Computed values

* amorphous In-Ga oxide (In:Ga = 1:1), Ga atom (neighbours O at 1.82, 1.85 and 1.86 Å; H at 1.60 Å; nearest metal Ga at 3.05 Å; 1.6 Å from the defect) at interstitial H (charge -1; as H on metal; nearest metals Ga at 1.6 Å, In at 1.9 Å, Ga at 2.7 Å, In at 2.9 Å and Ga at 3.0 Å): LAK on r²SCAN geometries (remark: such values missed their lab check; a learned potential made the glass; usually not the lowest form at this charge) quadrupole coupling C_Q of ⁷¹Ga 16.4 MHz, field-gradient asymmetry η 0.21
* exchange reaction RhCl3(g) + Si2H6(g) → RhHCl2(g) + SiH3SiH2Cl(g): ωB97X-D3(BJ) Si-H distance (reacting bond in the second reactant) 1.49 Å, Si-H Mayer bond order (reacting bond in the second reactant) 0.95, Hirshfeld charge on the Si at the reaction site in the second reactant 0.2 e
* hydroxylated wurtzite ZnO(0001) surface at a bridging OH coverage of 5.6 nm⁻², band of the Si-O stretch of O bonded to Si and two Zn (one mode per cell) at the reacting site after the step O-H* + SiMe3(NMe2) → O-SiMe3* + HNMe2, 1.1 nm² cell: PBEsol (remark: not checked against measurements; the slab has an unscreened polarization field; the product may have lower forms) infrared intensity (per cell, field normal to the surface) 160 km/mol
* tetragonal rutile SnO2, oxygen monovacancy (V_O), neutral, averaged over directions: r²SCAN + T-matrix and Boltzmann transport (remark: this method missed its lab check; a lower structure may have been missed; this charge state may not be the stable one) lattice thermal conductivity at 300 K (1e17 defects/cm³) 47.1 W/(m K), lattice thermal conductivity at 300 K (1e18 defects/cm³) 46.6 W/(m K), lattice thermal conductivity at 300 K (1e19 defects/cm³) 42.6 W/(m K), lattice thermal conductivity at 300 K (1e20 defects/cm³) 28.4 W/(m K), lattice thermal conductivity at 300 K (1e21 defects/cm³) 11.4 W/(m K)
* reaction IrH2F(g) + e⁻ → IrHF⁺(g) + H(g) + 2e⁻: ωB97M-V//ωB97X-D3(BJ) (remark: not checked against measurements) thermochemical threshold energy at 0 K 12.48 eV
* bare m-HfO2(-111) surface, Ru atom (bonded to 10 C) of intact adsorbed Ru(EtCp)2, coverage 0.76 per nm²: HSE06 ΔSCF on r²SCAN+rVV10 geometries (remark: not checked against measurements; less sure for a transition metal in a compound) core-level Ru 3d5/2 binding-energy shift (relative to Ru bonded to 10 C in gaseous Ru(EtCp)2) 0.13 eV
* one Mg atom on free-standing pristine hexagonal bilayer SiO2: HSE06+rVV10 on r²SCAN+rVV10 geometries (remark: not checked against measurements) barrier to pass through the sheet from where it lands 1.33 eV
* amorphous SiO2 surface bearing 4.1 OH groups per nm², reaction C5H9O2* + H* → tBuCOOH at a full inhibitor layer of pivalic acid (bound by tBuCOOH + OH* → C5H9O2* + H2O; 2.8 per nm²), 1.45 nm² cell: transition-state theory on rev-vdW-DF2//r²SCAN+rVV10 (remark: r2SCAN+rVV10 missed its lab check on layers' densities and losses; an approximate top, which may be no true saddle; an unconfirmed saddle; one patch of a glass that a learned potential made; the loss may only thin the layer; the saddle covers only part of the step; the slab has a lower form; with estimated vibrations) log10 of the net rate per site in s⁻¹, ignoring competing reactions (150 °C) -1.3, log10 of the net rate per site in s⁻¹, ignoring competing reactions (250 °C) 2.4, log10 of the net rate per site in s⁻¹, ignoring competing reactions (350 °C) 4.7, log10 of the net rate per site in s⁻¹, ignoring competing reactions (450 °C) 6.0